We ran LAK on r2SCAN geometries on a Zn atom (bonded to 4 O; 3.70 Å from the defect) at an O vacancy (charge 0; the missing O was bonded to 1 In, 1 Ga and 2 Zn; nearest metals Zn at 1.8 Å, Ga at 1.9 Å, In at 2.0 Å, Zn at 2.5 Å and Zn at 3.7 Å) in amorphous InGaZnO4 (cooled at 270 K/ps) (remark: such values missed their lab check; a learned potential made the glass) and found that its C_Q(⁶⁷Zn) is 17.2 MHz.